Relaxed structures from a DFT study of these cases:
- tetrakis(dimethylamido)hafnium adsorbed on a full inhibitor layer of benzotriazole (bound by benzotriazole + OH* → C6H4N3* + H2O; 4.2 per nm²) on amorphous HfO2 with 6.7 OH per nm²
- the reaction Hf(NMe2)4 → HfC8H24N4(H)* (in which the surface's O-H bond parts, with what it took from the surface in brackets; Hf(NMe2)4 = tetrakis(dimethylamido)hafnium) at a full inhibitor layer of benzotriazole (bound by benzotriazole + OH* → C6H4N3* + H2O; 4.2 per nm²) on amorphous HfO2 with 6.7 OH per nm²
- the reaction [C6H4N3]* + Hf(NMe2)4 → NMe2* + [C6H4N3]Hf(NMe2)3* (Hf(NMe2)4 = tetrakis(dimethylamido)hafnium) at a full inhibitor layer of benzotriazole (bound by benzotriazole + OH* → C6H4N3* + H2O; 4.2 per nm²) on amorphous HfO2 with 6.7 OH per nm²
- the reaction O-H* + Hf(NMe2)4 → O-Hf(NMe2)3* + HNMe2 (Hf(NMe2)4 = tetrakis(dimethylamido)hafnium) at a full inhibitor layer of benzotriazole (bound by benzotriazole + OH* → C6H4N3* + H2O; 4.2 per nm²) on amorphous HfO2 with 6.7 OH per nm²
- tetrakis(dimethylamido)hafnium adsorbed on a full inhibitor layer of benzotriazole (bound by benzotriazole + OH* → C6H4N3* + H2O; 4.2 per nm²), less one molecule per cell, on amorphous HfO2 with 6.7 OH per nm²
- the reaction Hf(NMe2)4 → HfC8H24N4(H)* (in which the surface's O-H bond parts, with what it took from the surface in brackets; Hf(NMe2)4 = tetrakis(dimethylamido)hafnium) at a full inhibitor layer of benzotriazole (bound by benzotriazole + OH* → C6H4N3* + H2O; 4.2 per nm²), less one molecule per cell, on amorphous HfO2 with 6.7 OH per nm²
- the reaction [C6H4N3]* + Hf(NMe2)4 → NMe2* + [C6H4N3]Hf(NMe2)3* (Hf(NMe2)4 = tetrakis(dimethylamido)hafnium) at a full inhibitor layer of benzotriazole (bound by benzotriazole + OH* → C6H4N3* + H2O; 4.2 per nm²), less one molecule per cell, on amorphous HfO2 with 6.7 OH per nm²
- the reaction O-H* + Hf(NMe2)4 → O-Hf(NMe2)3* + HNMe2 (Hf(NMe2)4 = tetrakis(dimethylamido)hafnium) at a full inhibitor layer of benzotriazole (bound by benzotriazole + OH* → C6H4N3* + H2O; 4.2 per nm²), less one molecule per cell, on amorphous HfO2 with 6.7 OH per nm²

They can include metastable forms and reference structures, such as a clean host or a free molecule. Learned potentials proposed many of the starting structures, and made any amorphous part.

A slab (C32H50Hf29N16O59), relaxed in r2SCAN+rVV10 with the first 49 atoms held:
186
Lattice="11.0452 0 0 -0.3012 10.8186 0 0 0 35" pbc="T T F"
H 3.936 6.808 6
O 4.147 7.473 6.655
H 0.503 1.544 7.021
H 2.618 3.776 7.005
O 1.034 0.885 7.479
O 1.971 3.436 7.627
H 6.892 8.544 7.691
O 1.544 9.102 7.869
O 9.528 8.735 8.066
Hf 3.057 7.979 8.209
H 4.377 10.627 8.22
O 2.018 6.307 8.3
O 4.565 9.685 8.311
O 6.901 8.257 8.61
Hf -0.088 9.996 8.559
O 10.165 4.413 8.75
Hf 2.333 1.742 8.914
O 4.261 1.958 8.916
Hf 1.026 4.792 8.981
H 6.879 6.044 8.958
O 9.872 0.572 9.287
O 6.962 5.309 9.578
O 7.571 2.533 9.751
Hf 8.725 8.243 9.782
O 1.72 0.124 9.932
Hf 5.617 9.168 10.042
O 1.548 3.061 10.13
Hf 8.717 4.309 10.109
O 3.958 7.954 10.117
Hf 5.618 2.347 10.356
O 9.403 6.454 10.389
O 10.53 9.066 10.431
O 5.564 0.263 10.567
Hf 8.797 1.012 10.78
O 7.66 9.826 10.836
O 0.983 5.385 10.872
O 5.046 4.194 10.951
O 6.887 7.56 10.973
O 9.74 2.813 11.216
Hf 6.206 5.764 11.69
O 1.466 8.172 11.661
Hf 0.733 10.249 11.7
Hf -0.152 6.857 11.828
Hf 0.517 3.438 11.92
O 7.726 4.499 11.956
O 4.279 2.079 12.061
O 6.846 1.814 12.203
Hf 3.387 7.977 12.179
O 5.192 9.052 12.168
O 9.948 0.162 12.257
O 1.007 1.46 12.335
O 4.159 6.141 12.359
O 10.294 5.057 12.626
O 2.829 10.195 12.594
Hf 5.12 0.31 12.68
Hf 7.353 8.735 12.745
Hf 4.018 3.974 12.762
O 9.364 8.094 12.789
O 2.064 4.073 13.161
O 6.71 6.91 13.419
Hf 7.432 3.193 13.568
O 5.793 4.379 13.582
O 6.612 10.439 13.604
O 0.437 9.876 13.693
O 0.405 6.914 13.946
Hf 10.743 1.049 13.958
O -0.027 3.122 14.079
O 8.847 1.785 14.271
O 2.987 8.136 14.269
O 3.798 3.041 14.642
Hf 10.373 5.118 14.628
O 4.354 0.368 14.659
O 8.303 4.783 14.692
Hf 10.161 8.589 14.718
Hf 2.244 10.092 14.712
O 7.91 8.657 14.904
O 1.563 1.101 15.047
O 6.559 2.003 15.124
Hf 1.819 3.151 15.137
Hf 7.908 0.228 15.205
Hf 7.566 6.595 15.172
O 9.589 10.51 15.319
O 1.183 5.073 15.577
O 9.529 6.802 15.622
Hf 1.941 6.954 15.581
Hf 4.774 1.936 15.934
O 0.903 8.67 15.862
O 3.697 6.205 16.252
N 10.13 3.819 16.56
N 0.056 2.914 16.747
H 6.501 3.806 16.815
O 2.984 2.856 16.924
O 5.539 3.795 16.937
O 6.506 6.493 16.916
O 7.147 0.131 17.039
N 2.964 10.226 16.975
N 4.273 0.235 17.35
H 6.7 7.291 17.52
H 6.578 10.164 17.524
N 9.308 3.936 17.573
H 9.946 7.01 17.622
H 2.548 2.514 17.709
Hf 4.757 5.599 17.712
C 10.893 2.395 17.98
N 1.702 6.592 17.998
N 2.451 9.572 17.986
H 1.295 0.788 18.242
C 9.774 3.072 18.519
C 10.328 6.855 18.619
C 4.428 0.065 18.687
C 0.514 1.39 18.694
N 2.762 6.264 18.727
N 6.384 8.113 18.845
C 0.65 6.665 18.852
H 4.254 2.611 18.989
H 6.521 3.512 18.988
C 3.128 9.976 19.09
N 5.476 7.226 19.234
H 6.172 1.217 19.29
H 8.453 10.039 19.303
H 2.893 3.616 19.502
C 5.342 0.598 19.607
H 8.429 6.816 19.555
C 3.928 3.349 19.722
N 4.772 4.54 19.687
C 9.496 6.74 19.706
C 9.371 2.847 19.839
C 6.172 4.113 19.836
H 6.835 4.981 19.93
C 0.088 1.165 19.987
N 2.471 6.153 20.028
C 6.863 8.702 19.963
C 1.137 6.387 20.146
C 7.911 9.617 20.142
H 8.564 3.411 20.287
C 2.924 9.672 20.442
H 0.587 0.407 20.581
C 10.079 1.911 20.56
N 5.306 7.213 20.554
H 3.955 2.849 20.7
H 6.299 3.508 20.738
H 1.381 3.716 20.745
H 2.127 9.003 20.739
C 5.131 0.289 20.93
C 9.984 6.5 21.009
C 6.169 8.14 21.054
C 0.279 6.324 21.255
C 3.769 10.272 21.347
C 8.238 9.912 21.444
H 9.826 1.755 21.601
H 9.073 10.567 21.64
H 5.81 0.677 21.678
C 1.51 3.491 21.802
Hf 4.017 5.557 21.759
H 9.278 6.434 21.829
H 1.764 2.422 21.886
H 0.659 6.093 22.24
H 0.523 3.62 22.271
N 2.499 4.33 22.435
H 7.617 4.386 22.361
H 6.984 6.038 22.375
H 2.096 7.849 22.417
C 6.473 8.508 22.372
H 3.656 10.072 22.404
C 7.522 9.381 22.54
N 5.532 4.55 22.731
C 6.882 5.057 22.84
H 6.227 2.565 22.921
H 4.487 2.785 23.188
H 5.914 8.108 23.202
C 5.464 3.242 23.344
N 3.776 6.933 23.308
C 2.583 7.747 23.387
H 7.813 9.672 23.542
H 2.795 8.761 23.76
C 2.34 4.202 23.876
H 7.193 5.158 23.892
H 1.843 7.313 24.082
H 2.365 3.144 24.181
H 1.369 4.602 24.213
H 5.659 3.289 24.428
H 3.13 4.718 24.417
H 5.304 6.298 24.603
C 4.418 6.932 24.602
H 4.713 7.949 24.917
H 3.741 6.563 25.392
